First-principles data

We ran PET-OMat-S (machine-learned potential) on Si5C3Ge2 (space group Cm) (under uniaxial strain of +1.2% in the [001] direction) and found that its average volume per atom is 14 A^3/atom. When trigonal GST-147 ((0001)-plane biaxial strain: +1%) is calculated with rVV10, the average volume per atom is 33 A^3/atom. When Sr3Ir2O7 (space group Ccce) (+2% uniaxial strain along [100], other dimensions held) is calculated with r2SCAN meta-GGA, the average nearest-neighbour interatomic distance is 2.128 angstrom, the distance from oxygen to the closest atom in its first coordination shell is 2.015 angstrom and the distance from oxygen to the furthest atom in its first coordination sphere is 2.031 angstrom. We ran r2SCAN meta-GGA on VZrTi2N4 (space group C2/m) and found that its net spin moment is 0.2 μ_B/atom. We ran HSE06 hybrid DFT on InSbSe2Te (space group R3m) and found that its computed bandgap is 0.6 eV. We ran DFT (PBE) on TiSn2SiO8 (space group C2/m) and found that its direction-averaged hole mass mh (harmonic mean) is 1.661 m_0. We ran MACE-MPA-0 (machine-learned potential) on MoAg (space group Cmmm) ((001) in-plane biaxial strain of +1.6%, no out-of-plane cell relaxation) and found that its ΔE vs. the undeformed cell is 12.68 meV atom⁻¹ and its avg. in-plane stress (+ = tension) is 7.304 GPa. We ran r2SCAN meta-GGA on K2V2B2O7 (space group P-31c) and found that its net spin moment is 0.0 μ_B/atom. When Sr3CaNb2O9 (space group P-3m1) is calculated with r²SCAN+rVV10, the formation energy from the elements is -3.2 eV/atom. We ran WC on layered LiTiO2 (space group R-3m) (fixed LiMoO2 cell) and found that its D(E) averaged from about 0.2 eV below to about 0.2 eV above EF is 0.305 states/eV per atom and its avg. Fermi velocity vF is 4.784 10⁵ m/s. We ran DFT (PBEsol) on Pt (platinum) and found that its bulk modulus B is 283 GPa. In experiments on Pt (Fm-3m), the bulk modulus is 276 GPa (fcc, 298 K, annealed). When CsCl-type GdCd (space group Pm-3m) (fixed CaCd cell) is calculated with DFT (PBE), the highest spin magnetic moment among all atomic sites is 7.146 μ_B.